First-principles data

At the r²SCAN level, a hafnium atom occupying a lanthanum lattice site next to a nitrogen atom occupying an oxygen lattice site in hexagonal La2O3 (P-3m1) (net charge 0, at the O lattice position having 4 La atoms 2.37 to 2.45 Å away) shows a QTAIM charge of a single La atom 4.6 Å away from the defect centre of 2.08 e.
According to r²SCAN, an added La atom in a-HfSiO4 (net charge +1, mean of per-cell minimum-energy sites) (remark: a learned potential made the glass; charge or spin leaves the guest in some cells) has a QB(La) of 2.18 e and a N↑ − N↓ of 0.0 Bohr magnetons.
According to r²SCAN, an extra La atom in amorphous TaC (relaxed from the largest voids, mean over sites) (remark: a learned potential made the glass) has a net Bader charge on La in the relaxed resting position of 1.39 e, a Bader volume of La at its equilibrium site of 18.2 Å3, a magnetic moment of La at rest of 0 Bohr magnetons and a minimum interatomic distance to La at its resting site of 2.49 Å.
At the r²SCAN level, vacancy-mediated migration of lanthanum in WC (P-6m2) (substitutional on the W site, paired with V_W) shows a QTAIM (Bader) net atomic charge of La at the saddle point of 1.30 e, a magnetic moment of La at the transition state of 0 Bohr magnetons, a transition-state relaxation volume of 11.2 Å3, a shortest La-C interatomic distance at the saddle point of 2.30 Å and a shortest La-W interatomic distance at the saddle point of 2.88 Å.
At the r²SCAN level, a lanthanum atom occupying an aluminum lattice site in NbAl3 (I4/mmm) (energetically preferred site among the inequivalent ones) shows a net Bader charge of lanthanum of 0.50 e, a magnetic moment on the La atom of 0 Bohr magnetons, a relaxation volume of 20.4 Å3, a shortest lanthanum-niobium distance of 2.90 Å and a shortest lanthanum-aluminum distance of 2.98 Å.
At the r²SCAN level, vacancy-mediated migration of lanthanum in Ta (Im-3m) (substitutional on the Ta site, paired with V_Ta) shows a Bader charge on La in the most stable configuration of 0.39 e, a local magnetic moment on La in the most stable configuration of 0 Bohr magnetons, a ground-state relaxation volume of 0.9 Å3 and a closest La-Ta contact in the lowest-energy structure of 2.81 Å.
At the r²SCAN level, an extra La atom in amorphous TiSi (relaxed from the largest voids, mean over sites) (remark: a learned potential made the glass) shows a net Bader charge on La in the relaxed resting position of 1.02 e, a Bader volume of La at its equilibrium site of 20.5 Å3, a magnetic moment of La at rest of 0 Bohr magnetons and a minimum interatomic distance to La at its resting site of 2.79 Å.